Computed values

We ran r2SCAN+rVV10 on NaHg₂TaBr₆ [Fm3̄m, no. 225] and found that its E_form is -0.88 eV atom⁻¹.
When (HClO)₂(Cl₂) [P2₁/c, no. 14] is calculated with r2SCAN+D4, the E_form is -0.35 eV atom⁻¹.
When AsOBr₃ [Pnma, no. 62] is calculated with r2SCAN+D4, the E_form is -0.49 eV atom⁻¹.
When HfIrPt [P6₃/mmc, no. 194] is calculated with DFT (PBE), the E_form is -0.86 eV atom⁻¹.
We ran PBE0 on beryllium carbonate [Pma2, no. 28] and found that its E_form is -2.01 eV atom⁻¹. Experimentally, BeCO3 (phase not stated) has a formation enthalpy of -245 kcal/mol (298.15 K).
We ran DFT (PBE) on PrNiGe [Pnma, no. 62] and found that its E_form is -0.67 eV atom⁻¹.
We ran r2SCAN meta-GGA on YFe₄Ni₈ [I4/mmm, no. 139] and found that its E_form is -0.17 eV atom⁻¹.
We ran r2SCAN+rVV10 on AlSbTeSe₂ [Pnma, no. 62] and found that its E_form is -0.53 eV atom⁻¹.
We ran r2SCAN meta-GGA on Ca2EuWO6 [R3] and found that its E_form is -3.03 eV atom⁻¹.
We ran HSE06 hybrid DFT on Li2CuP [Cmcm] and found that its E_form is -0.59 eV atom⁻¹.
When CrVO3 [R3c] is calculated with r2SCAN meta-GGA, the E_form is -2.53 eV atom⁻¹.
When Li₃Y₂AsP₂ [R3m, no. 160] is calculated with r2SCANh, the E_form is -1.36 eV atom⁻¹.
When neodymium scandium oxide [Cmcm, no. 63] is calculated with r2SCAN meta-GGA, the E_form is -3.73 eV atom⁻¹.
When Mg₂Ni₂MnF₁₀ [P4₂/mnm, no. 136] is calculated with r2SCAN+U, the E_form is -3.05 eV atom⁻¹.
When Cs₂MgPb₄ [Imm2, no. 44] is calculated with DFT (PBE), the E_form is -0.14 eV atom⁻¹.
We ran r2SCAN+rVV10 on Sc₃CNF₂ [P2/m, no. 10] and found that its E_form is -2.56 eV atom⁻¹.